Computed values

bare a-HfO2, top Hf atom (originally bonded to 5 O) carrying 3 acac (the surface has 3 H on its O atoms), surface unit cell of 1.19 nm²; r2SCAN+rVV10 (remark: a state may be metastable; crowded by its periodic images; one patch of a glass that a learned potential made); Bader charge of the Hf atom 2.75 e; total Bader charge of the ligands -2.11 e; outward displacement of the Hf atom 2.37 Å; length of the Hf atom's shortest bond to the surface 1.99 Å; number of the Hf atom's remaining bonds to the surface 2